Computed values

Compound; Theory; Remark; Result
SiO* → O* + Si* on Mo(321); harmonic transition-state theory on r2SCAN+rVV10//rev-vdW-DF2; "the same calculation in rev-vdW-DF2 missed its lab check on barriers; the barrier may be too low, as DFT didn't follow the whole path"; "log₁₀ of the forward rate constant k_f (s⁻¹) at 200 °C 7.6; log₁₀ of the forward rate constant k_f (s⁻¹) at 300 °C 8.6; log₁₀ of the forward rate constant k_f (s⁻¹) at 400 °C 9.2; log10(k_rev/s⁻¹) at 300 °C, per site at unit coverages 4.2; log10 of the reaction probability per incident gas molecule at 300 °C 0.0"
dissociation of adsorbed PF into adsorbed F and P on Si-terminated tetragonal MoSi2(112); harmonic transition-state theory on RPBE//rev-vdW-DF2; -; "log₁₀ of the forward rate constant k_f (s⁻¹) at 200 °C 8.2; log₁₀ of the forward rate constant k_f (s⁻¹) at 300 °C 9.0; log₁₀ of the forward rate constant k_f (s⁻¹) at 400 °C 9.6"
the reaction SiI2N(C(CH3)(NCH3))(CH3)* → SiIN(C(CH3)(NCH3))(CH3)* + I* on Si-terminated MnP-type RhSi(011) (axes b < a < c); harmonic transition-state theory on optB88-vdW//rev-vdW-DF2; "the same calculation in rev-vdW-DF2 missed its lab check on barriers; the saddle has no imaginary mode on a rigid slab"; "log₁₀ of the forward rate constant k_f (s⁻¹) at 200 °C 12.4; log₁₀ of the forward rate constant k_f (s⁻¹) at 300 °C 12.4; log₁₀ of the forward rate constant k_f (s⁻¹) at 400 °C 12.4; log10(k_rev/s⁻¹) at 300 °C, per site at unit coverages 6.9"
the reaction CH3CH2C(O)CHCCHC* + O* → CH3CHC(O)CHCCHC* + OH* on Ru(0001); harmonic transition-state theory on optB88-vdW//rev-vdW-DF2; "the same calculation in rev-vdW-DF2 missed its lab check on barriers; the barrier may be too low, as DFT didn't follow the whole path"; "200 °C forward rate constant per site at unit coverages, log10(k/s⁻¹) 0.7; 300 °C forward rate constant per site at unit coverages, log10(k/s⁻¹) 2.9; 400 °C forward rate constant per site at unit coverages, log10(k/s⁻¹) 4.4; log10(k_rev/s⁻¹) at 300 °C, per site at unit coverages 7.5"
CH2NH* → CH2* + NH* on Al/Co-terminated CoAl(110); harmonic transition-state theory on r2SCAN+rVV10//rev-vdW-DF2; "the same calculation in rev-vdW-DF2 missed its lab check on barriers; the slab's lower magnetic state isn't used"; "log₁₀ of the forward rate constant k_f (s⁻¹) at 200 °C 1.8; log₁₀ of the forward rate constant k_f (s⁻¹) at 300 °C 3.8; log₁₀ of the forward rate constant k_f (s⁻¹) at 400 °C 5.3; log10(k_rev/s⁻¹) at 300 °C, per site at unit coverages 0.7; log10 of the reaction probability per incident gas molecule at 300 °C 0.0"
the reaction CH3* → CH2* + H* on N/Ti-terminated TiN(100); harmonic transition-state theory on optB88-vdW//rev-vdW-DF2; "the same calculation in rev-vdW-DF2 missed its lab check on barriers; a much lower path may exist"; "log₁₀ of the forward rate constant k_f (s⁻¹) at 200 °C -10.3; log₁₀ of the forward rate constant k_f (s⁻¹) at 300 °C -6.4; log₁₀ of the forward rate constant k_f (s⁻¹) at 400 °C -3.7; log10(k_rev/s⁻¹) at 300 °C, per site at unit coverages 7.5"
surface step AlH3(N(CH3)3)* → AlH3* + N(CH3)3* on the Al/Sc-terminated Al3Sc(111) surface; harmonic transition-state theory on r2SCAN+rVV10//rev-vdW-DF2; "the same calculation in rev-vdW-DF2 missed its lab check on barriers; it probably has a faster way to split"; "log₁₀ of the forward rate constant k_f (s⁻¹) at 200 °C 5.9; log₁₀ of the forward rate constant k_f (s⁻¹) at 300 °C 7.2; log₁₀ of the forward rate constant k_f (s⁻¹) at 400 °C 8.2; log10(k_rev/s⁻¹) at 300 °C, per site at unit coverages 6.3; log10 of the reaction probability per incident gas molecule at 300 °C 0.0"
loss of one F atom from adsorbed AlF2 to the Ir(111) surface, leaving AlF* and F*; harmonic transition-state theory on rev-vdW-DF2; this method missed its lab check on barriers; "log₁₀ of the forward rate constant k_f (s⁻¹) at 200 °C -0.8; log₁₀ of the forward rate constant k_f (s⁻¹) at 300 °C 1.5; log₁₀ of the forward rate constant k_f (s⁻¹) at 400 °C 3.1; log10(k_rev/s⁻¹) at 300 °C, per site at unit coverages 10.9"